First-principles data

crystal	space group	case	theory	remark	E$_{surf}$ [J/m^2]
HgLiTe	Pnma, orthorhombic	(100) slab, 15.7-Å-thick slab	DFT-PBE	doubtful: the cells may differ in a second way, such as a distortion that only some of them made, so their differences needn't come from the stated change	0.39